SevenNet-l3i5 (machine-learned potential) gives ZrNbCN in P3m1 a cell volume per atom of 12.0 Å^3/atom. rSCAN predicts that Au2S in Pn-3m, No. 224 (external pressure of 4 GPa) has a hole eff. mass (directional harmonic avg.) of 0.423 m₀. vdW-DF2 predicts that zinc blende GaP (external pressure of 1 GPa) (remark: doubtful) has an average electron effective mass of 0.31 m₀. In experiments on GaP (F-43m) at ambient pressure, the electron mass is 0.35 m_e (298 K). GGA-PBEsol gives AlBAs2 in P-4m2, No. 115 (remark: doubtful) a cell volume per atom of 18.0 Å^3/atom. LAK gives PbAl2C2 in P-3m1, No. 164 a DOS near EF (about ±0.2 eV) of 0.213 states/eV per atom. PET-OMAD-S (machine-learned potential) predicts that zinc blende AlP (-1% uniaxial deformation along [001]) has an E(ε) − E(0) of 0.460 meV per atom and a uniaxial tensile stress (negative in compression) of -0.733 GPa. AM05 gives zinc blende BeSe in F-43m, No. 216 a cell volume per atom of 17.0 Å^3/atom. GGA-PBEsol predicts that MgAgBi in F-43m, No. 216 has a DOS near EF (about ±0.4 eV) of 0.239 states/eV per atom and a highest zone-center phonon frequency of the computed cell of 174.5 cm-1. PW91 gives rock salt ScN in Fm-3m, No. 225 ((001) plane strained biaxially by +0.75%) a calculated band gap of 0.00 eV. As measured, unstrained ScN (Fm-3m) has a band gap of 0.9 eV. r²SCAN+SOC gives NbPt in P6_3/mmc, No. 194 a DOS near EF (about ±0.2 eV) of 0.891 states/eV per atom and a mean Fermi velocity ⟨vF⟩ of 3.602 10⁵ m/s. TPSS gives Ti3Ru2Os in P-3m1, No. 164 a DOS near EF (about ±0.4 eV) of 0.259 states/eV per atom and an enthalpy of mixing ΔH_mix from the Pm-3m end members TiOs and TiRu of -0.685 meV per atom. GGA-PBE gives pyrite FeS2 in Pa-3, No. 205 (external pressure of 15 GPa) an average electron effective mass of 0.33 m₀. PBE+SOC predicts that CsCl-type LiAg in Pm-3m, No. 221 (remark: doubtful) has a mean Fermi velocity ⟨vF⟩ of 8.797 10⁵ m/s. r²SCAN gives rock salt ZrC (ε = +3% along [110], all other strain components zero) a DOS near EF (about ±0.2 eV) of 0.135 states/eV per atom, a direction-averaged Drude plasma frequency of 3.300 eV, a direction-averaged ρλ of 30.33 10⁻¹⁶ Ω m², an E(ε) − E(0) of 15.83 meV per atom and a uniaxial tensile stress (negative in compression) of 12.60 GPa. GGA-PBEsol gives CaF2-type CoSi2 (-1% uniaxial deformation along [110]) an electron-phonon resistivity at 300 K of 9.0 uOhm cm. In the lab, unstrained CoSi2 (fluorite, Fm-3m) shows a resistivity of 15 μΩ cm (298 K, approximate). GGA-PBEsol predicts that cubic CdF2 (external pressure of 6 GPa) has a cell parameter a of 5.309 Å, a theoretical density of 6.675 g/cm³, a mean nearest-neighbour distance of 2.299 Å, a shortest Cd–X distance (X in the first shell) of 2.299 Å, a distance from cadmium to the furthest atom in its first coordination sphere of 2.299 Å and a relative volume variation of -4.744 %. In experiments on CdF2 (Fm-3m) at ambient pressure, the density is 6.382 g/cm³ (293 K). In experiments on CdF2 (cF12, Fm-3m) at ambient pressure, a = 5.39 Å.